Calculations on orthorhombic molybdenum nickel boride(112) surface (no spin) with r²SCAN yield a surface energy σ of 3.09 J m-2.